Calculated properties

Compound, Space group, Case, Method, Remark, Result
clean (110) surface of molybdenum, -, "N atom (bonded to N, and to 3 Mo of the surface) of intact adsorbed N2O, areal coverage of 0.89 per square nanometer", RPBE ΔSCF on r2SCAN+rVV10 geometries, "not checked against measurements; at best metastable, as a reacted form is lower", "N 1s binding energy shift relative to N bonded to N in gas-phase N₂O, after adding the work function of the adsorbate-free surface -5.90 eV"
"polar orthorhombic (Pca21) HfO₂ with Al on 12.5% of the cation sites and compensating vacancies on 3.12% of the O sites, with the dopants filling adjacent cation planes in turn, normal to the polar phase's b axis", -, "zero stress, Hf₂₈Al₄O₆₂ supercell, homogeneous polarization switching via the tetragonal phase", HSE06 on r2SCAN+rVV10 geometries, not checked against measurements; the tetragonal structure is distorted, "transition-state energy for polarization switching, relative to the initial polar state 68.9 meV per formula unit"
a-InGaZnO₄ (cooling rate 270 K/ps), -, "O atom (bonded to 3 Ga at 1.86 to 1.91 Å), non-defective cell, melt-quench realization 2", r2SCAN, such values missed their lab check; a learned potential made the glass, ¹⁷O quadrupole coupling constant (C_Q) 5.29 MHz; EFG asymmetry parameter η 0.53
bare W(110), -, "(dimethylamino)dimethyl(3,3,3-trifluoropropyl)silane adsorbed, 1.13 nm² cell", r2SCAN+rVV10, -, "shortest adsorbate–surface N–W distance (N of the adsorbate, W of the surface) 2.43 Å; max. Δd/d_0 of the molecule's Si-N bonds on adsorption 6 %; adsorbate net charge from Bader analysis -0.14 e"
the aqueous cleavage of the Si-Ge bond of SiH2(OH)-GeH3 (a cluster model of SiGe) by water, -, "3 further explicit waters, in pure water, associative path", ωB97M-V/C-PCM//B3LYP-D4, this method missed its lab check; ωB97M-V's barriers for Ge and SiGe are far above those from measured etch rates, Δ‡G at 25 °C (greatest increase from the reactants or any preceding local minimum) 97.6 kJ/mol; base-10 logarithm of the per-bond Eyring rate (s⁻¹) in neat water at 25 °C -4.3
NiAl, Pm3̄m, "vacancy-assisted platinum migration, at a Ni lattice site with a paired Ni vacancy, rich limits bounded by the pure elements or by spontaneously forming vacancies, no competing compounds included", PBEsol on r2SCAN geometries, the same calculation in r2SCAN missed its lab check; diffusion in real samples may be far faster, Ni-rich activation energy for diffusion via equilibrium vacancies 3.95 eV; Al-rich activation energy for diffusion via equilibrium vacancies 2.83 eV
reaction Co(CH3CH(CH2)NC(CH3)NCH(CH3)CH3)(iPr-amd)* → Co(iPr-amd)* + CH3CH(CH2)NC(CH3)NCH(CH3)CH3* on Co(0001), -, "iPr-amd: N,N'-diisopropylacetamidinate", r2SCAN+rVV10//rev-vdW-DF2, "the same calculation in rev-vdW-DF2 missed its lab check; its magnetic state may differ from rev-vdW-DF2's; the barrier may be far too high, as the path may not begin at the reactant's lowest pose; no saddle was found on the path", ΔE_max of the proposed path vs. adsorbed reactant 1.25 eV
bare TiC(100), -, "etch step HF(g) → F (on 1 Ti) + H (on 1 C) (HF breaking its H-F bond), 1.21 nm² cell", r2SCAN+rVV10, not checked against measurements, adsorption energy before reaction (negative if bound) -0.56 eV; product energy with respect to the separated reactants -1.28 eV
gaseous trichloro(propyl)silane (Si(nPr)Cl3), -, "Cl atom (bonded to Si; one of 3 alike), in the isolated-molecule limit", HSE06 ΔSCF on r2SCAN+rVV10 geometries, -, vacuum-referenced Cl 2p3/2 core-level binding energy calibrated against one experimental peak 206.15 eV; chemical shift ΔE_b of the chlorine 2p3/2 binding energy relative to chlorine bonded to hydrogen in HCl vapour -1.24 eV
"cation–anion codoped Pca2₁ HfO₂ (Al on 3.12% of cation sites, F on 1.56% of anion sites)", -, "σ = 0, Hf₃₁AlO₆₃F SQS (one configuration), lowest path found for P reversal of 32 f.u., no constraint on the path", r2SCAN, not checked against measurements, "transition-state energy for polarization switching, relative to the initial polar state 69.3 meV per formula unit"
the aqueous cleavage of the Ge-Si bond of Ge(SiH3)(OH)2-SiH3 (a cluster model of SiGe) by HF2⁻, -, "1 further explicit water, etchant at 1 mol/L, associative path", LC-ωPBE-D3(BJ)/SMD//B3LYP-D4, "this method missed its lab check; rough, as its top isn't a saddle; with so few waters the separated reactants lie too high, so the etchant seems too reactive; ωB97M-V's barriers for Ge and SiGe are far above those from measured etch rates", "Δ‡G at 25 °C (greatest increase from the reactants or any preceding local minimum) 149.9 kJ/mol; log10 k (Eyring, per bond, k in s⁻¹, 25 °C, 1 M etchant) -13.5"
amorphous TiO2, -, "reaction Ti-O + NH3 → Ti-NH2 + H-O of one molecule with one Ti-O bond, at one 2.02 Å bond picked as typical, with the attacked Ti bonded to 6 O, and the leaving O to 3 Ti at angles of 109° and 129° to the bond, at the transition state", r2SCAN+rVV10, a learned potential made the glass; other bonds change too; the attacked bond doesn't fully break, Bader charge on Ti at the site of attack 2.25 e; Bader charge q(O) of the leaving atom -1.23 e; AIM charge on the nitrogen atom from the reactant molecule -1.36 e; partial charge (Bader) on the transferred H 0.61 e
gaseous IrCp(CNMe)⁻, -, "doublet, anion of: (cyclopentadienyl)(methyl isocyanide)iridium", ωB97X-D3(BJ), -, shortest Ir–C bond length (central atom to ligand) 1.806 Å; center-to-ligand d_max(Ir–C) 2.305 Å; angle at Ir between C and the center of the Cp ring 156 deg
clean (111) surface of Rh, -, "reaction HfCl4 → HfCl3* + Cl* (dissociative adsorption), 0.99 nm² supercell", RPBE//r2SCAN+rVV10, r2SCAN+rVV10 missed its lab check on barriers; its electronic state is in doubt; r2SCAN+rVV10's magnetism here may be an artefact, activation barrier from the adsorbed state 0.25 eV; ΔE‡ measured from the infinitely separated reactants -0.05 eV; ΔE‡_rev 0.01 eV
reaction Ni(CH2CHCH2)(Cp)* → Ni(CH2CHCH2)* + (Cp)* on Si-terminated NiSi2(111), -, -, optB88-vdW//rev-vdW-DF2, the same calculation in rev-vdW-DF2 missed its lab check; DFT didn't follow the whole path, activation energy from the adsorbed reactant 0.40 eV; transition-state energy relative to the gas-phase reactant -1.44 eV
Zr₄Al₃, P6/mmm, substitutional Zr on the Al sublattice paired with a single Al vacancy, RPBE, the same calculation in r2SCAN missed its lab check on diffusion in compounds; a lower path may exist, "migration energy along the c axis 5.45 eV; activation energy for diffusion along c (formation + migration), stoichiometric crystal at 300 °C 8.00 eV"